{"formula": "Mg7In", "sg": "Fm-3m, no. 225", "case": "point defect Ga_In, 1 of 8 replaced", "xc": "PET-OMat-S (machine-learned potential)", "energy of substitution [eV]": 0.03}
{"formula": "Ga3P2As", "sg": "P3m1, no. 156", "case": "point defect In_Ga (site 2 of 6), 1 of 24 replaced", "xc": "r2SCAN+D3(BJ)", "remark": "doubtful: it includes the strain energy of another functional's geometry", "energy of substitution [eV]": 0.41}
{"formula": "Ag4Zn", "sg": "C2/m, no. 12", "case": "point defect Li_Ag (next to 8 Ag and 4 Zn), 1 of 28 replaced", "xc": "PET-MAD-S 1.6 (machine-learned potential)", "energy of substitution [eV]": -0.48}
{"formula": "Sc3GeN2", "sg": "P63/mmc", "case": "O substituting for N, 1 in 12", "xc": "SCAN+rVV10", "remark": "doubtful: it includes the strain energy of another functional's geometry", "energy of substitution [eV]": -2.23}
{"formula": "chalcopyrite zinc tin arsenide", "case": "point defect Ga_Sn, 1 of 8 replaced", "xc": "HSE06", "remark": "doubtful: it includes the strain energy of another functional's geometry", "energy of substitution [eV]": 0.22}
{"formula": "AgCd2InSe4", "sg": "I-42m", "case": "Au substituting for Ag, 1 in 4", "xc": "PET-MAD-S 1.6 (machine-learned potential)", "energy of substitution [eV]": 0.66}
{"formula": "Co2Al3", "sg": "I4/mmm, no. 139", "case": "point defect Mn_Co, 1 of 10 replaced", "xc": "r²SCAN", "energy of substitution [eV]": 0.89}
{"formula": "Ta3AsP2", "sg": "P-6m2, no. 187", "case": "point defect Bi_P, 1 of 8 replaced", "xc": "PET-OMAD-S (machine-learned potential)", "energy of substitution [eV]": 4.11}